- F_ad on the Al/Co-terminated (110) facet of CoAl: rev-vdW-DF2 (remark: this method missed its lab check on binding energies) harmonic free energy of adsorption at 10 Pa (200 °C) -3.75 eV, harmonic free energy of adsorption at 10 Pa (300 °C) -3.55 eV, harmonic free energy of adsorption at 10 Pa (400 °C) -3.34 eV
- bare (0001) surface of β-Si3N4, reaction Hf(NMe2)4 → Hf(NMe2)3* + NMe2* (dissociative adsorption), 1.50 nm² cell: HSE06-D3(BJ)//r2SCAN+rVV10 (remark: not checked against measurements) adsorption energy before reaction (negative if bound) -6.64 eV
- two-atom system of uncharged Si and Tc in free space, lowest electronic state found, relative to the separate atoms: scalar-relativistic LDA (remark: not checked against measurements) interaction energy (0.2 Å apart) 10910.8 eV, interaction energy (0.25 Å apart) 6678.6 eV, interaction energy (0.3 Å apart) 4366.4 eV, interaction energy (0.35 Å apart) 3024.5 eV, interaction energy (0.4 Å apart) 2172.6 eV, interaction energy (0.45 Å apart) 1560.1 eV
- lutetium and tantalum co-doped tetragonal-phase HfO2 (P42/nmc), at 3.12% and 3.12% of cation sites, respectively, stress-free, one quasi-random Hf30LuTaO64 cell: r2SCAN+rVV10 (remark: not checked against measurements; the cell is held, and may deform if free) mean optical permittivity 4.77
- amorphous HfO2 film surface with an areal OH density of 6.7/nm², (cyclopentadienyl)tris(dimethylamido)hafnium adsorbed on a full inhibitor layer of aniline (bound by aniline + OH* → C6H6N* + H2O; 4.2 per nm²), 1.19 nm² cell, gas at 10 Pa: transition-state theory on r2SCAN+rVV10 (remark: not checked against measurements; one patch of a glass that a learned potential made; with estimated vibrations) log10 of the equilibrium fractional coverage by the intact molecule, ignoring reactions (250 °C) -9.1
- H-decorated O vacancy near the interface of amorphous Al2O3 on amorphous InGa3Zn2O8, 2.6 Å into the amorphous InGa3Zn2O8 from interface 1: TASK (remark: one site in one model; shallow levels aren't counted; the passivant doesn't stay bonded at the defect; includes a wider rearrangement of the stack) stable charge with the Fermi level at the VBM of amorphous InGa3Zn2O8 3 e, stable charge with the Fermi level at the CBM of amorphous InGa3Zn2O8 1 e
- dissociation of gaseous CoCl(OH) into CoCl and OH: ωB97M-V//ωB97X-D3(BJ) (remark: not checked against measurements; unsure, as CCSD(T) disagrees) bond dissociation energy at 0 K 4.04 eV
- gas-phase reaction In(NEtMe) → In + NEtMe: r2SCAN-D4//PBE0-D3(BJ) (remark: not checked against measurements; spin-orbit coupling is treated only roughly) bond dissociation enthalpy at 298 K 229.6 kJ/mol
- non-crystalline InGaZnO4 formed by cooling at 270 kelvin per picosecond, Ga atom (with a share of the trapped electrons; neighbours O at 1.83, 1.84 and 1.91 Å; nearest metal Ga at 2.45 Å; 1.44 Å from the defect) at an O vacancy (charge 0; the missing O was bonded to 1 In and 2 Ga; nearest metals Ga at 1.4 Å, Ga at 1.5 Å, In at 2.3 Å, In at 3.3 Å and In at 3.7 Å): r²SCAN (remark: such values missed their lab check; a learned potential made the glass; includes a lasting rearrangement of the glass; the sign means little, as η is near 1) quadrupole coupling C_Q of ⁷¹Ga 17.7 MHz, field-gradient asymmetry η 0.86
- gaseous TiCl3(OSiH3), name: trichloro(siloxo)titanium: ωB97X-D3(BJ) Hirshfeld charge on the Ti atom 0.51 e, Hirshfeld charge on each Cl atom -0.14 e, Hirshfeld charge on the siloxo ligand -0.10 e
- Sn_W in free-standing monolayer 2H-WS2: rev-vdW-DF2 (remark: not checked against measurements) formation energy when neutral (from α-Sn and bcc W) 5.38 eV
- BN [F-43m]: HSE06 (as a correction to r2SCAN forces) lattice constant a 3.597 Å; vs measured: a = 3.615 Å (cubic (fcc))
- SiH4* + F* → SiH3* + HF* on W(110): r2SCAN+rVV10//rev-vdW-DF2 (remark: not checked against measurements) reaction energy (each species adsorbed separately) 1.40 eV
- Pt at the coincidence interface of Cu(111) with N-terminated TiN(111), one solute atom per 0.66 nm², matched at 4:3 surface cells, rotated by 30°, TiN strained by -2.4% and -2.4%: RPBE (remark: not checked against measurements; an idealized interface, with no sites tried inside the TiN) segregation energy from a substitutional site in bulk Cu (negative if bound) (most stable site) -0.02 eV
- c-elemental silicon, Cr_i, charge +1, 5 unpaired electrons, no free-carrier scattering, 1e20 defects/cm³, 300 K, relaxation-time approximation: HSE06 (partly with r2SCAN force constants) + T-matrix and Boltzmann transport (remark: the same calculation in r2SCAN missed its lab check on dopants that give free carriers; leaves out scattering by the defect's spin or reorientation) phonon frequency (below which 50% of the heat is carried) 1.5 THz, phonon mean free path (below which 50% of the heat is carried) 2000 nm
- the gas-phase reaction Ru(Me-amd)2 → Ru(Me-amd) + Me-amd, Me-amd: N,N'-dimethylacetamidinato: a collision-limit estimate on ωB97M-V//PBE0-D3(BJ) (remark: not checked against measurements; a ground state's spin is unsure) log10 of an upper bound on the high-pressure rate constant in s⁻¹ (200 °C) -26.7, log10 of an upper bound on the high-pressure rate constant in s⁻¹ (300 °C) -18.4, log10 of an upper bound on the high-pressure rate constant in s⁻¹ (400 °C) -12.6
- gas-phase reaction Ru(PF3)5 → Ru(PF3)4 + PF3: RPBE//PBE0-D3(BJ) (remark: the same calculation in ωB97M-V missed its lab check) reaction enthalpy at 298 K 105.5 kJ/mol
- N-substituted m-phase ZrO2 (P21/c) with an anion-site N fraction of 3.12% and a compensating O-vacancy fraction of 1.56%, clamped to the polar phase's (111) plane at +2% biaxial strain, in its own lowest orientation, Zr32O61N2 cell: PBEsol (remark: not checked against measurements) mean static permittivity (at fixed strain) 22.0, static permittivity normal to the film (at fixed strain, with its long axis at about 55° to the film's normal, its twofold axis at about 55° to the film's normal and the normal within its obtuse angle) 22.4, mean optical permittivity 5.56, lowest principal static permittivity (at fixed strain) 18.7, middle principal static permittivity (at fixed strain) 23.3, highest principal static permittivity (at fixed strain) 24.1
- Ba–Ba pair (neutral atoms, isolated), lowest electronic state found: scalar-relativistic r2SCAN energy of the next electron configuration found above the lowest (1 Å apart) 0.30 eV, energy of the next electron configuration found above the lowest (1.1 Å apart) 0.24 eV, energy of the next electron configuration found above the lowest (1.2 Å apart) 0.10 eV, energy of the next electron configuration found above the lowest (1.4 Å apart) 0.11 eV, energy of the next electron configuration found above the lowest (1.5 Å apart) 0.40 eV, energy of the next electron configuration found above the lowest (1.6 Å apart) 0.20 eV
- (100) LiF, reaction Li* + F* + Hacac(g) → Li vacancy + Li(acac)(g) + HF(g) at a top Li atom (originally bonded to 5 F), 1.18 nm² cell: rev-vdW-DF2//r2SCAN+rVV10 (remark: r2SCAN+rVV10 missed its lab check on which materials etch) overall reaction energy per atom removed 3.17 eV
- gas-phase dissociative ionization e⁻ + GaMe2Br → GaMeBr + CH3⁺ + 2 e⁻: CCSD(T)//ωB97X-D3(BJ) (remark: not checked against measurements) thermochemical threshold energy at 0 K 13.01 eV
- the reaction Ir(C2H4)2(Cp)* → Ir(cyclo[CCHCHCHCH])(C2H4)2* + H* on Ir(211) precovered with 5.5 H per nm², 1.82 nm² cell: r2SCAN+rVV10//rev-vdW-DF2 (remark: the same calculation in rev-vdW-DF2 missed its lab check on clean surfaces' barriers) activation barrier from the adsorbed reactant 0.91 eV, energy of the transition state relative to the gas-phase reactant -2.39 eV
- alpha-Al2O3 [R-3c], interstitial Co, net spin 2 μB at charge +3 and 3 μB at charge +2, in a metastable form at charge +3: HSE06 (remark: a lower electronic state was found; such values missed their lab check) relaxation energy (charge +3, from the geometry of charge +2) 1.33 eV, Huang Rhys factor (charge +3, from the geometry of charge +2) 17, effective phonon energy (charge +3, along the +3/+2 configuration coordinate) 73 meV, relaxation energy (charge +2, from the geometry of charge +3) 1.49 eV, Huang Rhys factor (charge +2, from the geometry of charge +3) 18, effective phonon energy (charge +2, along the +3/+2 configuration coordinate) 74 meV
- substrate-free ZrO2 film with a thickness of 6 cation layers, cut parallel to the (001) plane of the polar Pca21 crystal, polar axis c, 1×2 cell, with 3 × (F⁻ added on the positive face and O replaced by F on the negative face) per 53 Å² cell: r2SCAN on r2SCAN+rVV10 geometries (remark: not checked against measurements) energy of the crystal that it was cut from relative to the bulk monoclinic (P21/c) phase 50.0 meV per cation, vacuum level at the polarization's positive face minus that at its negative face -0.31 eV